First-principles data

Formula & System & Functional & Remark & Binding energy (positive if bound) relative to interstitial H 5.2 Å into the β-Ga2O3 (Fermi level at the VBM of β-Ga2O3) [eV] \\
\hline
N on O's site with added H near the interface of amorphous SiO2 on β-Ga2O3(-201) & interface 1, 3.1 Å deep in β-Ga$_{2}$O$_{3}$ & HSE06 & one site in one model; the passivant doesn't stay bonded at the defect; not checked against measurements & -0.20 \\